Si3Ge (P-4m2) with In on 1.04% of the Si sites (3.8×10²⁰ cm⁻³), ordered alloy, periodic array of neutral dopants, site beside 2 Si and 2 Ge, at the undoped r2SCAN lattice, site symmetry mm2, no spin-orbit coupling | TASK on r2SCAN geometries (remark: not checked against measurements; another form is close in energy, and other methods may prefer it) | p/N$_{A}$ 1
N_O in low-density a-InGaZnO$_{4}$ (5.53 g/cm³), O site with d(O–Zn) = 1.98 Å and d(O–In) = 2.15, 2.40, 2.40 Å in the defect-free cell | HSE06 (remark: a learned potential made the glass; not checked against measurements, and a related check on crystals missed; one site in one model) | energy of reaction of ½N$_{2}$ with the oxygen vacancy of charge 0 to give a filled site of charge -1 (Fermi level at the bottom of the conduction band, negative if energetically favourable) 1.45 eV | energy of reaction of ½N$_{2}$ with the oxygen vacancy of charge +2 to give a filled site of charge -1 (Fermi level at the bottom of the conduction band, negative if energetically favourable) 1.56 eV
reaction Co(tmeda)Cl2* + SiI3* → Co(tmeda)Cl* + SiClI3* on Co/Si-terminated CoSi(100), tmeda: tetramethylethylenediamine | harmonic transition-state theory on r2SCAN+rVV10//rev-vdW-DF2 (remark: the same calculation in rev-vdW-DF2 missed its lab check on barriers; an adsorbate has partly split; the energy of spin polarization is rev-vdW-DF2's; close to its periodic image, so may depend on the cell's size; may be too high, as its change with spin is borrowed; the barrier may be too low, as DFT didn't follow the whole path; the barrier may be far too high, as the path may not begin at the reactant's lowest pose; the slab's lower magnetic state isn't used) | lg(k$_{rev}$/s⁻¹) at 300 °C, site-normalised, unit coverages -1.0
beta-trisilicon tetranitride, Si-site Ag, most stable configuration of each charge state | r2SCAN (remark: not checked against measurements) | relaxation volume for q = -2, E$_{F}$ at the VBM 15.0 Å3 | relaxation volume in charge state -2 with the Fermi level at the conduction band minimum 10.4 Å3
step BH$_{3}$* + Cl* → BH$_{2}$* + HCl* on Rh(111) with a preadsorbed Cl coverage of 6.0 nm⁻², simulation cell of 1.01 nm² in the surface plane | RPBE//rev-vdW-DF2 (remark: the barrier may be too high, as the path starts above the reactants' lowest state; the layer rearranges into a higher form than its reference, and a lower one may exist; only an estimate, as no saddle converged; the clean surface's value is doubtful) | ΔΔE_TS (covered − clean, each vs. gas phase) 1.16 eV
gaseous Sn(nBu)Cl2⁻, singlet, anion of: butyldichlorotin | ωB97X-D3(BJ) | ZPE correction 3.361 eV
dissociative electron attachment to gas-phase MoCl$_{2}$(CO)$_{2}$ yielding MoCl(CO)$_{2}$⁻ + Cl | CCSD(T)//ωB97X-D3(BJ) (remark: not checked against measurements) | thermodynamic threshold energy at 0 K 1.39 eV
orthorhombic platinum monosilicide (space group Pnma), exchange of a host Si atom with a neighboring Si vacancy, jump vector (0.14, -0.5, -0.5) in fractional coordinates, jump length 3.56 Å | LAK + a wind-force scattering model (remark: the same calculation in r2SCAN missed its lab check; the crystal distorts easily, so it may depend on the cell; its sign is often wrong in transition metals) | electromigration wind-force coefficient K, Z*$_{wind}$ × ρ, with j parallel to the jump vector (negative = force in the direction of electron flow) -70 μΩ-cm
gaseous Bi(OH), name: hydroxobismuth | ωB97X-D3(BJ) | stockholder (Hirshfeld) charge on Bi 0.23 e | Hirshfeld charge of the hydroxo ligand -0.24 e | integrated spin density on the Bi atom (Hirshfeld partitioning) 1.87 | spin population (Hirshfeld) of the hydroxido ligand 0.13
gas-phase reaction GeHI$_{3}$⁻ → GeHI$_{2}$⁻ + I | ωB97M-V//ωB97X-D3(BJ) (remark: not checked against measurements) | dissociation energy (T = 0 K) 1.29 eV
cubic germanium (space group Fd$\bar{3}$m), Ge knock-on, PKA coordinated by 4 Ge, 144-atom supercell, 0 K, recoil direction [-0.04 -0.73 1], 35° from the direction to a bonded neighbor, impact parameter 0.6 Å with the Ge atom 4.0 Å ahead, single trajectory, PKA energy 51.4 eV | r2SCAN molecular dynamics | E$_{kin}$ of the PKA at 5.82 fs 48.36 eV | E$_{kin}$ of the PKA at 7.82 fs 45.72 eV | E$_{kin}$ of the PKA at 12.02 fs 39.27 eV | E$_{kin}$ of the PKA at 17.64 fs 36.62 eV | E$_{kin}$ of the PKA at 25.89 fs 28.38 eV | E$_{kin}$ of the PKA at 39.91 fs 9.43 eV
ZnS(110) (B3 structure) with a partially dissociated H$_{2}$S layer (1:1 with surface Zn, one-third present as SH + H), band of the torsion of SH bonded to Zn (mixed with the bend of SH bonded to three Zn; the higher in wavenumber of 2 such; one mode per cell), lateral cell size 1.2 nm² | PBEsol | harmonic vibrational wavenumber ν̃ 489 cm^-1